Simulation summary

| crystal | symmetry | method | ab-plane effective electron mass [m₀] | effective mass of electrons along the crystallographic c axis [m₀] |
|---|---|---|---|---|
| inverse spinel NiFe2O4 | P4122 | r2SCAN+U | 21 | 5.8 |